Calculated properties

* LiBa2ReN4 (P21/m), (001) surface plane, Ba termination above LiN: r2SCAN meta-GGA outer atoms move out from slab middle (Ba) -0.24 Å
* BaSn2O3 (C2/c), (010) surface plane, 2 Sn termination above 2 O: r2SCAN meta-GGA outer atoms move out from slab middle (Sn) 0.19 Å
* BaAl4S7 (Pmn21), (110) surface plane, Al termination above S: r2SCAN meta-GGA outer atoms move out from slab middle (Al) -0.45 Å
* BaAl2Sb2O7 (R32), (0001) surface plane, half a plane of Ba termination above 3 O: r2SCAN meta-GGA outer atoms move out from slab middle (Ba) -0.70 Å